Q: What does r2SCAN meta-GGA give for the (101) surface plane of RhIr3 (space group No. 139) (terminated by half a layer of Rh, with Ir beneath)?
A: The surface energy is 3.11 J/m2.

Task: estimate the r2SCAN meta-GGA result for the (11-20) surface plane of SrSnSi3O9 (space group No. 188) (SiO2-terminated, with O beneath).
Answer: surface energy 1.54 J/m2